| crystal | space group | method | result |
|---|---|---|---|
| B2F3Gd3O6 | C2/c | r2SCAN | average on-site harmonic force constant for gadolinium 224 N/m; average on-site harmonic force constant for boron 608 N/m; average on-site harmonic force constant for oxygen 323 N/m; average on-site harmonic force constant for fluorine 83 N/m |
| CsMnI3 | P63/mmc | r2SCAN+U+rVV10 | average on-site harmonic force constant for cesium 13 N/m; average on-site harmonic force constant for manganese 56 N/m; average on-site harmonic force constant for iodine 44 N/m |
| GeMn4Se8 | F-43m | r2SCAN | average on-site harmonic force constant for manganese 118 N/m; average on-site harmonic force constant for germanium 125 N/m; average on-site harmonic force constant for selenium 81 N/m |
| F2O9Pb2Ti4 | C2/m | r2SCAN | average on-site harmonic force constant for lead 83 N/m; average on-site harmonic force constant for titanium 352 N/m; average on-site harmonic force constant for oxygen 201 N/m; average on-site harmonic force constant for fluorine 68 N/m |
| Rb2TiSi3O9 | P63/m | r2SCAN | average on-site harmonic force constant for rubidium 39 N/m; average on-site harmonic force constant for titanium 364 N/m; average on-site harmonic force constant for silicon 738 N/m; average on-site harmonic force constant for oxygen 323 N/m |
| lithium niobium oxide LiNb3O8 | P2_1/c | r2SCAN | average on-site harmonic force constant for lithium 33 N/m; average on-site harmonic force constant for niobium 500 N/m; average on-site harmonic force constant for oxygen 224 N/m |
| Hf8C5N3 | R-3m | r2SCAN | average on-site harmonic force constant for hafnium 265 N/m; average on-site harmonic force constant for carbon 245 N/m; average on-site harmonic force constant for nitrogen 187 N/m |
| BKLi2O3 | Pnma | r2SCAN | average on-site harmonic force constant for potassium 41 N/m; average on-site harmonic force constant for lithium 93 N/m; average on-site harmonic force constant for boron 627 N/m; average on-site harmonic force constant for oxygen 297 N/m |
| strontium calcium cobalt nitride SrCaCoN2 | C2/m | r2SCAN | average on-site harmonic force constant for strontium 111 N/m; average on-site harmonic force constant for calcium 117 N/m; average on-site harmonic force constant for cobalt 230 N/m; average on-site harmonic force constant for nitrogen 162 N/m |
| LiLa2FeO6 | R-3 | r2SCAN+U | average on-site harmonic force constant for lithium 65 N/m; average on-site harmonic force constant for lanthanum 161 N/m; average on-site harmonic force constant for iron 506 N/m; average on-site harmonic force constant for oxygen 171 N/m |
| Fe2NiO8P2 | P2_1/c | r2SCAN+U | average on-site harmonic force constant for nickel 198 N/m; average on-site harmonic force constant for iron 156 N/m; average on-site harmonic force constant for phosphorus 986 N/m; average on-site harmonic force constant for oxygen 335 N/m |
| aluminum rhodium fluoride AlRhF6 | R-3 | r2SCAN | average on-site harmonic force constant for aluminum 357 N/m; average on-site harmonic force constant for rhodium 590 N/m; average on-site harmonic force constant for fluorine 180 N/m |
| Y3InO | Pm-3m | r2SCAN | average on-site harmonic force constant for yttrium 116 N/m; average on-site harmonic force constant for indium 76 N/m; average on-site harmonic force constant for oxygen 113 N/m |
| cesium potassium arsenide Cs2KAs | P6_3/mmc | r2SCAN+rVV10 | average on-site harmonic force constant for cesium 24 N/m; average on-site harmonic force constant for potassium 24 N/m; average on-site harmonic force constant for arsenic 34 N/m |
| barium yttrium indium oxide BaYInO4 | P2_1/c | r2SCAN | average on-site harmonic force constant for barium 105 N/m; average on-site harmonic force constant for yttrium 230 N/m; average on-site harmonic force constant for indium 281 N/m; average on-site harmonic force constant for oxygen 145 N/m |
| SrTi4O8 | P-1 | r2SCAN+U | average on-site harmonic force constant for strontium 100 N/m; average on-site harmonic force constant for titanium 324 N/m; average on-site harmonic force constant for oxygen 199 N/m |
| SrNb2O4 | Pbcm | r2SCAN | average on-site harmonic force constant for strontium 134 N/m; average on-site harmonic force constant for niobium 517 N/m; average on-site harmonic force constant for oxygen 209 N/m |
| Dy3CuSiS7 | P63 | r2SCAN | average on-site harmonic force constant for dysprosium 116 N/m; average on-site harmonic force constant for copper 113 N/m; average on-site harmonic force constant for silicon 313 N/m; average on-site harmonic force constant for sulfur 145 N/m |
| silver chromium rhodium sulfide Ag2Cr2RhS6 | C2/m | r2SCAN | average on-site harmonic force constant for silver 81 N/m; average on-site harmonic force constant for chromium 165 N/m; average on-site harmonic force constant for rhodium 257 N/m; average on-site harmonic force constant for sulfur 159 N/m |
| gold chromium sulfide AuCrS2 | R-3m | r2SCAN | average on-site harmonic force constant for gold 114 N/m; average on-site harmonic force constant for chromium 209 N/m; average on-site harmonic force constant for sulfur 190 N/m |
| B2Ca3N4 | Pnnm | r2SCAN | average on-site harmonic force constant for calcium 117 N/m; average on-site harmonic force constant for boron 592 N/m; average on-site harmonic force constant for nitrogen 362 N/m |
| MnCrO3 | P-1 | r2SCAN+U | average on-site harmonic force constant for manganese 295 N/m; average on-site harmonic force constant for chromium 342 N/m; average on-site harmonic force constant for oxygen 222 N/m |
| barium lutetium sulfide BaLu2S4 | Pnma | r2SCAN | average on-site harmonic force constant for barium 80 N/m; average on-site harmonic force constant for lutetium 135 N/m; average on-site harmonic force constant for sulfur 105 N/m |
| mercury tin selenide Hg2SnSe4 | I-4 | r2SCAN+rVV10 | average on-site harmonic force constant for mercury 65 N/m; average on-site harmonic force constant for tin 187 N/m; average on-site harmonic force constant for selenium 107 N/m |